Simulation summary

r2SCAN meta-GGA predicts that Cd substituting for Au in PdAuSn (I4mm) (1 in 9) has an energy of substitution of 0.03 eV.
PET-OMat-S+D3(BJ) (machine-learned potential) gives the Cd_Ga defect in rhombohedral perovskite LaGaO₃ (sublattice concentration 1/6) an energy of substitution of 4.07 eV.
r2SCAN meta-GGA gives In substituting for Zn (site 2 of 4) in Hg3Zn4Te7 (P1) (1 in 8) (remark: doubtful) an energy of substitution of 0.88 eV.
HSE06+D3(BJ) predicts that the Cl_F defect (site 4 of 6) in MgBi₂F₁₂ (No. 2) (sublattice concentration 1/24) (remark: doubtful: it includes the strain energy of another functional's geometry) has an energy of substitution of 2.27 eV.